Calculated properties

α-Al2O3 in R-3c, interstitial Na, charge +1, no free-carrier scattering, averaged over directions by HSE06 (partly with r2SCAN force constants) + T-matrix and Boltzmann transport (remark: the same calculation in r2SCAN missed its lab check on dopants that give free carriers; the defect's scattering is probably a little low) → defect concentration nd that lowers κL by 10% at 300 K 6.8e+19 cm^-3
4H-SiC in P63mc, In dopant on a C site (InC), hexagonal C position in the 4H lattice, charge q = +2, 3 unpaired e⁻, free-carrier scattering omitted, directional avg. by PBEsol (partly with r2SCAN force constants) + T-matrix and Boltzmann transport (remark: the same calculation in r2SCAN missed its lab check on dopants that give free carriers; the defect's scattering is probably a little low; leaves out scattering by the defect's spin or reorientation; from a small supercell, whose images affect the defect strongly) → defect concentration nd that lowers κL by 10% at 300 K 2.6e+18 cm^-3, defect concentration nd that lowers κL by 50% at 300 K 3.8e+19 cm^-3